DFT results

Within HSE06 hybrid DFT, monoclinic RbCd₃Cl₇ (space group C2/m) is found to have a calculated band gap of 3.99 eV.
Within r2SCAN+rVV10, orthorhombic K₂AgAs (space group Cmcm) is found to have a mean electron effective mass of 0.41 electron masses.
Within r2SCAN+U, tetragonal CuNiTeO₆ (space group P4₂nm) is found to have a distance to the next valence band of its spin of 0.00 eV.
cubic ZrPdAgIn (space group F4̄3m) was studied in r2SCAN meta-GGA, where its calculated band gap equals 0.00 eV.